Computed values

gas-phase reaction GeH3I → GeH2I + H | CCSD(T)//PBE0-D3(BJ) | DH_298 (bond dissociation enthalpy): 343.6 kJ mol⁻¹
fluorinated α-Al2O3(0001), with 5.1 terminal F and 5.1 bridging F per nm² | r2SCAN on r2SCAN+rVV10 geometries | ε∞,zz at the centre of a thin slab (z along the slab normal): 3.0
non-crystalline In–Ga–Zn oxide with [In]:[Ga]:[Zn] = 1:3:2, O atom (bonded to 2 Ga and 2 Zn; 3.49 Å from the defect) at an O vacancy (charge +2; the missing O was bonded to 2 In and 1 Zn; nearest metals In at 2.2 Å, In at 2.5 Å, Zn at 2.7 Å, Ga at 3.4 Å and Ga at 3.5 Å) | r2SCAN meta-GGA (remark: not checked against measurements; a learned potential made the glass; includes a lasting rearrangement of the glass; without the cell's charged background, about 0.2 eV higher per unit of positive charge; with the core hole its sign may differ) | O 1s BE shift (initial state only) vs. mean O BE of the defect-free film: 0.44 eV | initial-state ΔBE(O 1s) vs. the same atom without the defect: 0.31 eV
t-phase (P42/nmc) Hf0.5Zr0.5O2 with Ga and Sc dopants on 6.25% and 6.25% of the cation sites and compensating vacancies on 3.12% of the O sublattice, stress-free, one quasi-random Hf14Zr14Ga2Sc2O62 cell | r2SCAN+rVV10 (remark: not checked against measurements) | average high-frequency dielectric constant ε∞: 4.85
H-covered Si(001)-2×1, reaction H* + H* → H2(g) (recombinative desorption) at facing atoms of two dimer rows (Si-H and Si-H), 2.36 nm² cell | transition-state theory on rev-vdW-DF2//r2SCAN+rVV10 (remark: r2SCAN+rVV10 missed its lab check on barriers) | lg(k/s⁻¹) at 400 °C: -3.2 | lg(k/s⁻¹) at 600 °C: 0.7 | lg(k/s⁻¹) at 800 °C: 3.1 | lg(k/s⁻¹) at 1000 °C: 4.8
tetragonal PbTiO3 (P4mm), N on O's site, on the 2c site with 2 Ti neighbours at a mean 1.97 Å | DD-RSH-CAM (remark: this method missed its lab check) | (+3/+2) charge transition level above the VBM: 0.64 eV | (+3/+2) charge transition level below the CBM: 3.24 eV | (+2/-1) charge transition level above the VBM: 1.13 eV | (+2/-1) charge transition level below the CBM: 2.75 eV
IGZO (#10), chromium dopant on a gallium site, Ga and Zn ordered in rows, charge +1, spin 1, about Cs symmetry, nucleus: In with 6 O at 2.16 to 2.27 Å, 3.61 Å from the atom with the most spin | PBEsol on HSE06 geometries | e²Qq/h of ¹¹⁵In: 203 MHz | spin density integrated over the atom's Voronoi cell: 0.004 electrons
monoclinic HfO2(-111) hydroxylated to 2.3 bridged and 2.3 terminal OH groups/nm², surface Hf atom (bonded to 7 O; 1.9 Å below the surface's top heavy atom; one of 3 alike) | r2SCAN+rVV10 | minimum Hf–O bond length: 2.03 Å | max. Hf-O bond distance: 2.33 Å
zinc-blende SiGe, zirconium hopping between interstitial positions, an ordered alloy, path: the lowest for long-range travel, charge 0 | r2SCAN meta-GGA (remark: a doubtful electronic state; not checked against measurements) | barrier height for migration: 2.08 eV | pressure derivative of the migration barrier, dE_m/dP: 11.6 Å3 | strain derivative of the migration barrier for biaxial strain in the (001) plane (tensile positive), minimum over orientations: -125 meV/% | strain derivative of the migration barrier for biaxial strain in the (001) plane (tensile positive), maximum over orientations: -53 meV/% | minimum strain derivative of the migration barrier over orientations, uniaxial stress along [110] (tensile strain positive): -120 meV/% | upper limit over orientations of the slope of hopping barrier versus tensile strain, uniaxial loading along [110]: 44 meV/%
bixbyite In2O3 (Ia-3), interstitial O, charge +1, spin 1/2, about C1 symmetry, nucleus: In with 5 O at 2.07 to 2.20 Å, 2.92 Å from the atom with the most spin | r2SCAN on HSE06 geometries | e²Qq/h of ¹¹⁵In: -129 MHz | spin density integrated over the atom's Voronoi cell: 0.001 electrons
a-InGaO (In:Ga = 1:5), Ga atom (neighbours O at 1.78, 1.84 and 1.87 Å; nearest metal In at 2.67 Å; 2.27 Å from the defect) at an O vacancy holding one H (charge 0; as H on metal; the missing O was bonded to 1 In and 2 Ga; nearest metals In at 1.9 Å, Ga at 2.0 Å, Ga at 2.3 Å, Ga at 3.2 Å and Ga at 3.6 Å) | LAK on r2SCAN geometries (remark: not checked against measurements; a learned potential made the glass; the isotropic part lacks core polarization; this form is never the stable one in HSE06) | isotropic average Tr(A)/3 of the ⁶⁹Ga hyperfine tensor: 1191 MHz | smallest-magnitude principal component of the ⁶⁹Ga HFC tensor: 1121 MHz | intermediate-magnitude principal value of the ⁶⁹Ga hyperfine tensor: 1123 MHz | principal ⁶⁹Ga HFCC (largest in magnitude): 1328 MHz
bare Cu(111), I atom (bonded to 3 Cu of the surface) of adsorbed atomic I, coverage 1.14 per nm² | PBEsol ΔSCF on r2SCAN+rVV10 geometries (remark: its lab check passed, but had no case like this) | I 3d5/2 BE (vs. EF, one-point calibration to experiment): 619.45 eV
gaseous TeCl(NMe2), name: chloro(dimethylamido)tellurium | B2GP-PLYP-D3(BJ)//ωB97X-D3(BJ) (remark: not checked against measurements) | IP_vert: 8.23 eV | adiabatic ionization potential: 7.81 eV | E(neutral) − E(anion) with both at the neutral equilibrium geometry: 0.18 eV | AEA: 1.51 eV | vertical detachment energy of the anion: 2.86 eV
a-InZnO (In:Zn = 1:2), O atom (bonded to 3 In and 1 Zn; 3.23 Å from the defect) at an O vacancy (charge 0; the missing O was bonded to 2 In and 2 Zn; nearest metals Zn at 1.7 Å, In at 1.8 Å, In at 2.1 Å, Zn at 2.9 Å and Zn at 3.5 Å) | LAK on r2SCAN geometries (remark: such values missed their lab check; a learned potential made the glass; it may ionize in a larger cell; the sign means little, as η is near 1) | ¹⁷O QCC (C_Q): 2.32 MHz
cobalt (#225), free-standing 0.4 nm thick (111) film, 2 atomic layers, 300 K, current along [10-1] | RPBE on rescaled PBEsol geometries (remark: not checked against measurements) | ballistic conductance per width G/W at -0.2 eV relative to the Fermi level: 6.59 G₀/nm | ballistic conductance per width G/W at -0.1 eV relative to the Fermi level: 6.91 G₀/nm | ballistic conductance per width G/W at +0.1 eV relative to the Fermi level: 6.25 G₀/nm | ballistic conductance per width G/W at +0.2 eV relative to the Fermi level: 6.01 G₀/nm
clean (110) facet of W, reaction BuNH2 → C4H10N* + H* (by C-H scission; BuNH2 = butylamine), 1.13 nm² cell, gas at 10 Pa | transition-state theory on rev-vdW-DF2//r2SCAN+rVV10 (remark: this method missed its lab check on sticking probabilities; assumes that the H is carried off) | base-10 logarithm of the per-site net rate in s⁻¹ at 150 °C, assuming no competing reactions: 4.5 | base-10 logarithm of the per-site net rate in s⁻¹ at 250 °C, assuming no competing reactions: 4.4 | base-10 logarithm of the per-site net rate in s⁻¹ at 350 °C, assuming no competing reactions: 4.4 | base-10 logarithm of the per-site net rate in s⁻¹ at 450 °C, assuming no competing reactions: 4.4
the gas-phase dissociation HfCp2(OMe)2 → HfCp(OMe)2 + Cp | ωB97M-V//ωB97X-D3(BJ) (remark: not checked against measurements) | bond dissociation energy (BDE) at 0 K: 3.73 eV
Zn on B's site in free-standing monolayer h-BN | rev-vdW-DF2 (remark: depends on the cell's size; a lower bound, as the guest's own compounds aren't counted; not checked against measurements) | neutral-state formation energy at B-rich chemical potentials, with hexagonal close-packed zinc as the Zn source: 6.59 eV | neutral-state formation energy at N-rich chemical potentials, with hexagonal close-packed zinc as the Zn source: 4.04 eV
gas-phase dissociative electron attachment e⁻ + InCl2(NEt2) → InCl2⁻ + NEt2 | B2GP-PLYP-D3(BJ)//ωB97X-D3(BJ) (remark: not checked against measurements) | Eth (thermochemical, 0 K): -0.91 eV
α-cristobalite SiO2(101) with 2.4 OSiMe3 and 2.4 OH per nm², etch step (*O)Si(CH3)3 + HI(g) → (*O)SiI(CH3)2 + CH4(g) (HI replacing CH3), 1.63 nm² cell | r2SCAN+rVV10 | ΔE_ZPE for the barrier measured from the adsorbed state: 0.12 eV | ZPE correction to the transition-state energy (vs. separated reactants): 0.14 eV | zero-point correction to the adsorption energy before reaction: 0.02 eV | zero-point energy correction to the reaction energy, from separated reactants to separated products: 0.09 eV
SiHCl3 adsorbed on Ni(111) | detailed balance with unit sticking on rev-vdW-DF2 (remark: this method missed its lab check on binding energies; some starts fell apart, so it may be short-lived) | base-10 logarithm of the desorption rate constant in s⁻¹ at 200 °C: 11.9 | base-10 logarithm of the desorption rate constant in s⁻¹ at 300 °C: 12.5 | base-10 logarithm of the desorption rate constant in s⁻¹ at 400 °C: 12.9
layered hexagonal (held flat) AlN with Mg on 25% of the cation sites and Ta on 12.5% of the cation sites, clamped to the wurtzite phase's (0001) plane at +2% biaxial strain, one quasi-random Al30Mg12Ta6N48 cell | r2SCAN+rVV10 (remark: not checked against measurements) | a: 3.282 Å | unit-cell parameter c: 4.371 Å
clean (110) facet of Mo, MoO2Cl2 adsorbed on a full inhibitor layer of 2,2,6,6-tetramethyl-3,5-heptanedione (enol) (bound by Hthd → C11H19O2* + ½ H2; 1.3 per nm²), less one molecule per cell,, 1.54 nm² cell | r2SCAN+rVV10 (remark: not checked against measurements) | non-dissociative adsorption energy (negative if bound): -4.96 eV
polar orthorhombic (Pca21) Hf0.5Zr0.5O2 with Al on 3.12% of the cation sites, Y on 3.12% of the cation sites and compensating vacancies on 1.56% of the O sites, stress-free, one quasi-random Hf15Zr15AlYO63 cell | HSE06 hybrid DFT (remark: not checked against measurements) | average high-frequency dielectric constant ε∞: 4.45
formation of Ni(CH2CHCH)* and H* from Ni(CH2CHCH2)* on the Al/Ni-terminated NiAl(110) slab with Al(CH3) preadsorbed at a surface density of 6.4 nm⁻², 0.94 nm² cell | harmonic transition-state theory on RPBE//rev-vdW-DF2 (remark: the layer rearranges into a higher form than its reference, and a lower one may exist; an adsorbed state may be short-lived) | lg(k_rev/s⁻¹) at 300 °C, site-normalised, unit coverages: 12.0
amorphous SiO2 on amorphous InGaZnO4, O atom (bonded to 1 H at 0.97 Å, 1 Zn at 2.14 Å and 2 In at 2.24 to 2.34 Å; bonded to the added H; 2.3 Å into the amorphous InGaZnO4 from the interface) at a Ga vacancy with added H (charge +1; spin moment 1 μB; 2.8 Å into the amorphous InGaZnO4 from the interface) in a stack | HSE06 ΔSCF (remark: atoms' shifts narrowly missed their lab check; one small model of the interface; the mean of any spin-split line; includes a wider rearrangement of the stack) | defect-induced shift in the O 1s binding energy of the same atom: 1.34 eV
antiparallel bilayer of GaSe midway between AbbA BaaB and AbbA CbbC stacking, sites lettered from the bottom, anions in capitals | optB86b-vdW (remark: not checked against measurements; sensitive to the choice of valence shells) | energy relative to AbbA BaaB stacking: 13.08 meV per unit cell | interlayer spacing d (between the facing atomic planes): 3.333 Å
reaction IrCp(CO)2(g) + 5 O2(g) → Ir(s) + 5 CO2(g) + 2 CO(g) + 5/2 H2(g) | RPBE//rev-vdW-DF2 (remark: this method missed its lab check, putting depositions too far uphill) | electronic reaction energy ΔEr: -18.77 eV | free energy change of the reaction at 200 °C, 1 bar of each gas: -21.13 eV | free energy change of the reaction at 300 °C, 1 bar of each gas: -21.54 eV | free energy change of the reaction at 400 °C, 1 bar of each gas: -21.95 eV
Pd2Nb (#71), (010) top surface, current in that plane and perpendicular to [100], single crystal with fully diffuse surfaces | r2SCAN + a Boltzmann size-effect model (remark: not checked against measurements; its bulk resistivity comes from a calculation that missed its lab check) | thin-film resistivity at 295 K and 5 nm thickness: 40.6 μΩ cm | thin-film resistivity at 295 K and 10 nm thickness: 31.0 μΩ cm | thin-film resistivity at 295 K and 20 nm thickness: 25.7 μΩ cm
the gas-phase dissociative ionization e⁻ + SnMe3(OSiH3) → SnMe2(OSiH3)⁺ + CH3 + 2 e⁻ | PBE0-D3(BJ)//ωB97X-D3(BJ) (remark: not checked against measurements) | Eth (thermochemical, 0 K): 9.55 eV
clean (0001) facet of Ru, tetraisopropoxohafnium adsorbed on a full inhibitor layer of aniline (bound by aniline → C6H6N* + ½ H2; 1.9 per nm²), 1.57 nm² cell, gas at 10 Pa | transition-state theory on r2SCAN+rVV10 (remark: not checked against measurements; with estimated vibrations) | log10 of the equilibrium fractional coverage by the intact molecule at 250 °C, ignoring reactions: 0.0
isolated neutral Na–Tl diatomic system, lowest electronic state found, relative to the separate atoms | scalar-relativistic MP2 (remark: not checked against measurements) | interaction energy at a separation of 0.5 Å: 1361.7 eV